{"formula": "C vacancy near the SiO₂/4H-SiC(0001) and (000-1) interfaces", "case": "within the 4H-SiC layer, 6.4 Å from its Si-polar (0001) face adjoining SiO₂ at interface 1, site bonded to 4 Si", "xc": "DFT-HSE06", "remark": "one site in one model; this method missed its lab check", "transition level above valence band of amorphous SiO2 (+1/0) [eV]": 3.70, "transition level below conduction band of amorphous SiO2 (+1/0) [eV]": 3.77, "transition level above valence band of 4H-SiC (0/-1) [eV]": 2.70, "transition level below conduction band of 4H-SiC (0/-1) [eV]": 0.43, "transition level above valence band of amorphous SiO2 (0/-1) [eV]": 4.78, "transition level below conduction band of amorphous SiO2 (0/-1) [eV]": 2.69}